Calculated properties

crystal; space group; system; method; remark; result
wurtzite AlN with Ca on 16.7% of the cation sites and Ti on 16.7% of the cation sites; -; (0001) film at +2% biaxial strain, one quasi-random Al32Ca8Ti8N48 cell, lowest unconstrained path found for polarization reversal in 48 formula units; r2SCAN meta-GGA; not checked against measurements; ferroelectric switching barrier 42.0 meV per formula unit
reaction Al(CH3CH(CH2)CH3)(Me-amd)* → Al(Me-amd)* + CH3CH(CH2)CH3* on Al-terminated Ni2Al3(10-11); -; Me-amd: N,N'-dimethylacetamidinate; rev-vdW-DF2; this method puts whole depositions too far uphill; reaction energy for separately adsorbed reactants and products 0.22 eV
anatase-phase TiO2 in which 1 Al and 1 V replace Ti atoms in a cell of 16 formula units; -; lowest-energy arrangement found, stress-free, space group Pm, axes of the ideal anatase cell with a ≤ b, single domain at 0 K, clamped strain; DFT-LDA; "the same calculation in r2SCAN+rVV10 missed its lab check; the cell is polar, so this may be a frozen ferroelectric's response"; "⟨ε_s⟩ 43.1; static relative permittivity along the a axis 52.6; ε_b(0) 46.6; static ε_r along c 30.1"
O-site N near the a-Al2O3/a-InGaZnO4 interface; -; 2.7 Å into the amorphous InGaZnO4 from interface 2, at a site bonded to 1 Ga + 2 In + 1 Zn, Fermi level at the VBM of amorphous InGaZnO4, against N2 molecules and O2 molecules; HISS; "one site in one model; includes a wider rearrangement of the stack; not checked against measurements"; "formation energy, charge state +2 -1.30 eV; formation energy, charge state +1 1.39 eV; formation energy, charge state -1 6.63 eV"
wurtzite gallium nitride; -; Mg-on-Ga substitution paired with a Mn-on-Ga substitution, charge 0, spin 3/2, about Cs symmetry, nucleus: Ga with 4 N at 1.93 to 2.01 Å, 3.18 Å from the atom with the most spin; DD-PBE0 on HSE06 geometries; the isotropic part lacks core polarization; "isotropic hyperfine parameter a(⁶⁹Ga) 17.1 MHz; Ga-69 dipolar hyperfine constant A_dip (A∥ = A_iso + 2A_dip) 0.94 MHz"
Ge(100)-(2×1), with one SH and one H on each dimer, and every SH on the same side of the row; -; "band of the S-H stretch of weakly hydrogen-bonded SH bonded to Ge (the higher in wavenumber of 2 such; one mode per cell) at the reacting site after the step S-H* + Hf(NMe2)4 → S-Hf(NMe2)3* + HNMe2, 1.3 nm² cell"; DFT (PBEsol); the product may have lower forms; harmonic frequency ω 2473 1/cm
gas-phase dissociative electron attachment e⁻ + CoCp(CO)(thf) → CoCp(thf)⁻ (as loosely held pieces) + CO; -; thf: tetrahydrofuran; ωB97M-V//ωB97X-D3(BJ); "not checked against measurements; a ground state's spin is unsure"; 0 K thermochemical limit for the reaction 1.47 eV
adsorbed RuOF4 on Ru(0001) with preadsorbed Zn at 15.7 atoms/nm²; -; slab cell with a surface area of 1.02 nm²; rev-vdW-DF2; "this method missed its lab check on clean surfaces; an adsorbed state may be short-lived; it binds differently on the clean surface"; shift in adsorption energy vs. the clean surface (positive if weaker) 1.81 eV
(111) face of bare silver; -; ordered monolayer of the thiol C11H22S (R-SH → RS* + ½ H2, R = undec-10-enyl), molecules packed at 4.63 per nm², 1 to a cell; rev-vdW-DF2; not checked against measurements; work function of the surface without the monolayer 4.77 eV
non-crystalline In–Ga–Zn oxide with [In]:[Ga]:[Zn] = 4:1:1; -; "O atom (bonded to 2 In and 1 Ga; 3.52 Å from the defect) at interstitial H (charge +1; as a hydroxyl; nearest metals Zn at 2.3 Å, Ga at 2.5 Å, In at 2.6 Å, In at 3.4 Å and In at 3.4 Å)"; r2SCAN meta-GGA; "not checked against measurements; a learned potential made the glass; includes a lasting rearrangement of the glass; without the cell's charged background, about 0.2 eV higher per unit of positive charge; with the core hole its sign may differ"; "initial-state chemical shift of the O 1s binding energy from its mean in the defect-free film -0.36 eV; initial-state O 1s core-level shift (CLS) from the same atom's binding energy in the pristine structure -0.26 eV"
tetragonal germanium dioxide; -; vanadium-on-Ge substitution, lowest-energy configuration for each charge state; DD-r2SCAN; not checked against measurements; "E(0/−) - E_VBM 3.11 eV; pressure coefficient of ε(0/-1) − E_V 20 meV/GPa; pressure derivative of the (0/-1) level depth below the conduction-band minimum 32 meV/GPa"
interstitial Ge atom in organosilicate glass (SiCOH) with a single methyl group per Si; -; total cell charge +2, mean over cells of the lowest-energy site; r2SCAN meta-GGA; the glass is a bond-switching model; "Bader effective charge of Ge, positive for electron loss 1.50 e; M_tot 0.0 Bohr magnetons"
antimony telluride; -; Te PKA, tetradymite structure, recoiling atom with 6 Sb bonds, 140-atom supercell, 0 K, at the r2SCAN+rVV10 lattice, about 3° off the direction of one bond, heading into that neighbour, 3° from the nearest bond, 132° from the c axis, trajectory line 0.2 Å from the Sb atom 3.2 Å ahead, single trajectory, PKA energy 9.09 eV; HSE06 on r2SCAN geometries; not checked against measurements; max. PE over trajectory frames (perfect lattice taken as zero) 5.97 eV
diamond cubic silicon; Fd-3m; Pt substitutional paired with a Se substitutional, charge 0, spin 1, about C3v symmetry, nucleus: Si with 4 Si at 2.36 Å, 3.81 Å from the atom with the most spin, mean of 6 alike; HSE06 hybrid DFT; "the ground state is unsure; sensitive to the k-mesh; rough, as it's sensitive to the k-mesh; the isotropic part lacks core polarization"; "Si-29 contact hyperfine constant -20.4 MHz; anisotropic part b of the silicon-29 hyperfine interaction (where A∥ = a + 2b) -1.98 MHz"
individual nickel atom adsorbed on the (111) surface of gold under an equibiaxial compressive strain of 1.5%; -; -; r2SCAN+rVV10; -; "closest Au separation at the energetically most favourable adsorption site 2.48 angstrom; adatom z coordinate at its ground-state site, with the clean surface's topmost atom at z = 0 1.80 angstrom; Bader partial charge at the energetically preferred site 0.42 e; magnitude of the adatom's Hirshfeld magnetic moment (spin only) at the lowest-energy site 1.13 Bohr magnetons; ΔE_hcp-fcc 0.043 eV"
amorphous In-Zn oxide (In:Zn = 1:5); -; "Zn atom (bonded to 4 O; 3.94 Å from the defect) at an O vacancy (charge +2; the missing O was bonded to 4 Zn; nearest metals Zn at 1.9 Å, Zn at 1.9 Å, Zn at 2.1 Å, Zn at 2.3 Å and Zn at 3.4 Å)"; HSE06 on r2SCAN geometries; "such values missed their lab check; a learned potential made the glass; includes a lasting rearrangement of the glass"; C_Q(⁶⁷Zn) 25.2 MHz
gaseous NiCpF; -; name: (cyclopentadienyl)fluoronickel; binary-encounter-Bethe (BEB) theory on G0W0 levels//ωB97X-D3(BJ); not checked against measurements; "electron-impact ionisation rate coefficient for Maxwellian electrons at kT = 2 eV 3.3e-16 m³/s; electron-impact ionisation rate coefficient for Maxwellian electrons at kT = 3 eV 2.6e-15 m³/s; electron-impact ionisation rate coefficient for Maxwellian electrons at kT = 5 eV 1.7e-14 m³/s; electron-impact ionisation rate coefficient for Maxwellian electrons at kT = 10 eV 9.4e-14 m³/s"
perovskite SrTiO3 with 2 substitutional Er_Ti and 1 V_O in 8 formula units; -; stress-free P1 cell, most stable ordering found, pseudocubic frame with a ≤ b ≤ c; DFT-LDA; "the same calculation in r2SCAN+rVV10 missed its lab check; the cell is polar, so this may be a frozen ferroelectric's response; omits the quantum motion that keeps real SrTiO3 non-polar"; "soft-mode frequency ω_s in the a direction 159 1/cm; frequency of the soft mode polarized along b 193 1/cm; c-axis soft-mode frequency 171 1/cm; proportion of the ionic dielectric response along a arising from the soft phonon 0.16; fraction of the b-axis ionic permittivity due to the soft mode 0.10; proportion of the ionic dielectric response along c arising from the soft phonon 0.17"
ZnF2(110) surface; -; reaction Zn(acnac)* + F* → Zn vacancy + ZnF(acnac)(g) (acnac = 4-iminopent-2-en-2-olate) at a top Zn atom (originally bonded to 5 F), 1.65 nm² slab cell; RPBE//r2SCAN+rVV10; not checked against measurements; desorption energy of the volatile etch product 1.12 eV
In-Zn-O in the amorphous phase (In:Zn at. ratio 1:2); -; "O atom (bonded to 2 In and 2 Zn; 3.64 Å from the defect) at an O vacancy (charge +2; the missing O was bonded to 2 In and 2 Zn; nearest metals In at 2.2 Å, Zn at 2.2 Å, In at 2.3 Å, Zn at 2.8 Å and Zn at 3.4 Å)"; LAK on r2SCAN geometries; "such values missed their lab check; a learned potential made the glass"; ¹⁷O NMR quadrupolar coupling parameter C_Q 2.10 MHz
reaction Si2H6* → 2 SiH3* on Co/Si-terminated CoSi(100) precovered with 1.3 iPr-amd per nm²; -; 1.56 nm² cell, iPr-amd: N,N'-diisopropylacetamidinate; r2SCAN+rVV10//rev-vdW-DF2; "the same calculation in rev-vdW-DF2 missed its lab check on clean surfaces' barriers; the barrier may be too high, as the path starts above the reactants' lowest state; the slab's lower magnetic state isn't used"; "reverse activation barrier from the separately adsorbed products 1.97 eV; E_TS relative to the gas-phase reactant -1.33 eV"
a single F adatom on monolayer 1T-SnS2; -; -; r2SCAN+rVV10; -; "adatom–S bond length (shortest) at the lowest-barrier diffusion transition state 2.25 angstrom; elevation above the unadsorbed surface's outermost atom at the activated state of the easiest hop 1.12 angstrom; atoms-in-molecules (AIM) charge at the saddle point of the minimum-barrier hop -0.51 e; absolute Hirshfeld spin moment of the adatom at the saddle point of the easiest hop 0.36 Bohr magnetons"
Ge-Ge + H complex at a regular bond near the GeO2/Ge(001) interface; -; 1.1 Å on the germanium side of interface no. 1; r2SCAN meta-GGA; "one site in one model; the passivant doesn't stay bonded at the defect; the defect moves or rebonds away from this site; includes a wider rearrangement of the stack; not checked against measurements"; "energy released on capture of an interstitial H atom from 6.3 Å inside the Ge with the Fermi level midway between the VBM and CBM of Ge 1.50 eV; H binding energy referenced to an interstitial site 6.3 Å inside the Ge (Fermi energy at the CBM of Ge, positive if favorable) 1.56 eV"
tantalum disilicide; P6_222; Ga-on-Si substitution, chemical potentials bounded by the elemental phases or spontaneous vacancy formation, competing compounds not considered; r2SCAN meta-GGA; not checked against measurements; "solution energy of Ga under Ta-rich conditions, relative to bulk Ga -0.38 eV; solution energy of Ga under Si-rich conditions, relative to bulk Ga 0.30 eV"
(111) face of bare aluminum; -; ordered monolayer of the alkyne C6H10 (R-C≡CH → RCC* + ½ H2, R = butyl); rev-vdW-DF2; "not checked against measurements; a thicker slab binds a little more weakly; a small difference, which magnifies errors"; "energy change per molecule added on taking the packing density from 3.63 to 4.15 per nm² (negative if energy is released) -0.7 eV; energy change per molecule added on taking the packing density from 4.15 to 4.84 per nm² (negative if energy is released) -0.5 eV"
Si(110) with all other surface sites terminated by H; -; "reaction AsH2* + H* → AsH* + H2(g) (elimination from an adsorbed fragment; the group's H leaves with the other site's H) at two bonded surface atoms (Ge-AsH2 and Ge-H), A_cell = 1.25 nm²"; HSE06-D3(BJ)//r2SCAN+rVV10; not checked against measurements; ΔE_rxn,sep at the best site found 1.39 eV
alpha-alumina; -; Ga-on-Al substitution paired with a Zr-on-Al substitution, charge 0, spin 1/2, about C1 symmetry, nucleus: Zr with 6 O at 2.00 to 2.19 Å, part of the defect and with the most spin; r2SCAN on HSE06 geometries; "hardly checked against measurements for such a metal; this charge is never the stable one; the orbital term is left out, and may be large; the isotropic part lacks core polarization; in a test radical the isotropic part was over 25% off the all-electron value"; ⁹¹Zr anisotropic hyperfine coupling constant b (A∥ = a + 2b) 25.5 MHz
rutile TiO2 with 1 Sb for Ti and 1 N for O in 16 formula units; -; lowest arrangement found, stress-free, space group Fmm2; HSE06 on r2SCAN+rVV10 geometries; not checked against measurements; calculated band-gap energy 3.03 eV
bare Ir(111); -; "band of the skeletal bend at CH bonded to two C and Ru (the lower in wavenumber of 2 such; 3 modes per cell) at the reacting site after the step Ru(EtCp)2 → C14H17Ru* + H* (Ru(EtCp)2 dissociates at a C-H bond of an ethyl's CH3), 1.0 nm² cell"; DFT (PBEsol); "such values missed their lab check in r2SCAN+rVV10; the product may have lower forms"; intensity-weighted band centre (harmonic) 582 1/cm
bare InP(110) surface; -; "surface In atom (bonded to 3 P, and to N of the adsorbate; 0.3 Å below the adsorbate-free surface's top heavy atom) beside intact adsorbed SiMe3(NHSiMe3), θ = 0.68 nm⁻²"; r2SCAN+rVV10; -; "length of the shortest indium–phosphorus bond 2.54 angstrom; In-P bond length (max) 2.58 angstrom; In–N(ads) bond length 2.50 angstrom"
Be:ZrO2 in the antipolar Pbca phase, 3.12 cation% Be, with compensating V_O on 1.56% of O sites; -; coherent with the (111) plane of the polar phase at +2% biaxial strain, in its own most stable orientation, one SQS supercell (Zr31BeO63); HSE06 on r2SCAN+rVV10 geometries; not checked against measurements; calculated band-gap energy (counting any defect levels) 5.25 eV
(100) facet of δ-ZnCl2; -; reaction Zn(OH)2* → Zn vacancy + Zn(OH)2(g) at a top Zn atom (originally bonded to 4 Cl), 1.82 nm² slab cell; r2SCAN+rVV10; "not checked against measurements; a state may be metastable"; desorption energy of the volatile etch product 3.67 eV